Calculated properties

[r2SCAN] C_O near the a-SiO2/a-InGaZnO4 interface, 2.5 Å into the a-InGaZnO4 from interface 2 (remark: one site in one model; one charge is only metastable; includes a wider rearrangement of the stack; its depth differs with its charge; the same calculation in HSE06 missed its lab check): transition level above valence band of amorphous InGaZnO4 (+2/+1) = 2.61 eV
[HISS] near-interface N_O plus F in an a-Al2O3/a-InGaZnO4 stack, 2.5 Å into the a-InGaZnO4 from interface 1 (remark: one site in one model; a metastable level in HSE06; the glass itself may hold the carrier; includes a wider rearrangement of the stack; an unsure charge correction; the same calculation in HSE06 missed its lab check): transition level above valence band of amorphous InGaZnO4 (+4/+3) = 3.28 eV